a-GaZnO (Ga:Zn = 1:5), Zn atom (neighbours O at 1.94, 1.95, 2.09 and 2.26 Å; nearest metal Zn at 2.78 Å; 2.32 Å from the defect) at an O vacancy (charge +1; the missing O was bonded to 4 Zn; nearest metals Zn at 1.8 Å, Zn at 2.3 Å, Zn at 2.5 Å, Zn at 2.7 Å and Zn at 3.1 Å) by r²SCAN (remark: not checked against measurements; a learned potential made the glass; it may ionize in a larger cell; the isotropic part lacks core polarization; this form is never the stable one in HSE06) -> contact hyperfine coupling to the Zn-67 nucleus 12.3 MHz, smallest-magnitude principal value of the ⁶⁷Zn hyperfine tensor 10.3 MHz, principal ⁶⁷Zn HFCC (middle in magnitude) 11.4 MHz, principal ⁶⁷Zn HFCC (largest in magnitude) 15.2 MHz
amorphous InGaZnO4 of low density (5.53 g/cm³), Ga atom (with a share of the trapped electrons; neighbours O at 1.84, 1.85 and 1.89 Å; nearest metal Zn at 2.57 Å; 1.68 Å from the defect) at an O vacancy (charge 0; the missing O was bonded to 1 In, 1 Ga and 1 Zn; nearest metals Zn at 1.4 Å, Ga at 1.7 Å, In at 1.9 Å, Zn at 2.8 Å and Zn at 3.4 Å) by r²SCAN (remark: such values missed their lab check; a learned potential made the glass) -> ⁷¹Ga quadrupole coupling constant (C_Q) 21.1 MHz, asymmetry parameter η of the electric field gradient tensor 0.28
H interstitial in amorphous In-Ga-O (In:Ga = 1:1), 180-atom sample no. 5 by HSE06 + transition-state theory with r²SCAN prefactors (remark: a learned potential made the glass; the activation energy is too high, to judge by measurements) -> log10 of the defect diffusivity in cm²/s, charge +1, 100 °C -18.9, log10 of the defect diffusivity in cm²/s, charge +1, 200 °C -15.1, log10 of the defect diffusivity in cm²/s, charge +1, 300 °C -12.6, log10 of the defect diffusivity in cm²/s, charge +1, 400 °C -10.8
amorphous TiO2, reaction Ti-O + H2 → Ti-H + H-O of one molecule with one Ti-O bond, at one 1.87 Å bond picked for a low transition state, with the attacked Ti bonded to 5 O, and the leaving O to 3 Ti at angles of 101° and 124° to the bond by transition-state theory on r²SCAN+rVV10 (remark: not checked against measurements; a learned potential made the glass; other bonds change too; may be several orders of magnitude too high; the search is unsure in glasses with a metal; reducing the cations instead may be far more favourable; the attacked bond doesn't fully break; no tunnelling or back reaction) -> lg r at 25 °C (reaction frequency r per bond in s⁻¹, gas uptake equilibrated at 1 bar) -13.4